DFT results

* V_O in the a-SiO2/Ru(0001) stack (two Ru(0001) electrodes, O excess of 1.1 nm⁻²), 3.8 Å from the electrode's outer plane at interface 2, in the amorphous SiO2, at a site bonded to 2 Si, 10.5×10¹³ per cm²: LAK (remark: one site in one model; not checked against measurements) defect formation energy for electrons exchanged with the electrode Fermi level, with respect to O2 molecules 5.85 eV, O scavenging energy with the electrode interior taking up this site's O interstitially (negative = energy gain) 6.71 eV, ΔE(O: this site → nearer interface), negative if favorable 2.98 eV